First-principles data

Task: estimate the r2SCAN result for the 189Os Mössbauer spectrum of LiCa3OsO6 (R-3c, no. 167).
Answer: quadrupole coupling (Os) -0.84 mm/s, field gradient Vzz (Os) -1.18 ×10²¹ V/m² and field gradient's asymmetry (Os) 0.00

Q: What does r2SCAN give for the 189Os Mössbauer spectrum of CrCo2Os (Cmcm)?
A: The quadrupole coupling (Os) is 4.82 mm/s, the field gradient Vzz (Os) is 6.77 ×10²¹ V/m² and the field gradient's asymmetry (Os) is 0.28.

Q: What does r2SCAN+rVV10 give for the 121Sb Mössbauer spectrum of tetradymite-type Sb2Te2Se (R-3m)?
A: The quadrupole coupling (Sb) is 0.22 mm/s, the field gradient Vzz (Sb) is -0.51 ×10²¹ V/m² and the field gradient's asymmetry (Sb) is 0.00.

Task: estimate the r2SCAN result for the 189Os Mössbauer spectrum of KTlOs2O8 (C2/m, no. 12).
Answer: quadrupole coupling (Os) -11.55 mm/s, field gradient Vzz (Os) -16.2 ×10²¹ V/m² and field gradient's asymmetry (Os) 0.40

Q: What does r2SCAN give for the 189Os Mössbauer spectrum of Cd2UOsO8 (Cmmm, no. 65)?
A: The quadrupole coupling (Os) is 4.80 mm/s, the field gradient Vzz (Os) is 6.74 ×10²¹ V/m² and the field gradient's asymmetry (Os) is 0.51.

Task: estimate the r2SCAN result for the 189Os Mössbauer spectrum of PbNpOsO6 (P-31c).
Answer: quadrupole coupling (Os) -3.04 mm/s, field gradient Vzz (Os) -4.27 ×10²¹ V/m² and field gradient's asymmetry (Os) 0.33

Q: What does r2SCAN give for the 189Os Mössbauer spectrum of LiBa2OsN4 (P21/m)?
A: The quadrupole coupling (Os) is -3.00 mm/s, the field gradient Vzz (Os) is -4.21 ×10²¹ V/m² and the field gradient's asymmetry (Os) is 0.18.

Task: estimate the r2SCAN result for the 189Os Mössbauer spectrum of Sc2OsZn (P4/mmm, no. 123).
Answer: quadrupole coupling (Os) 13.09 mm/s, field gradient Vzz (Os) 18.4 ×10²¹ V/m² and field gradient's asymmetry (Os) 0.00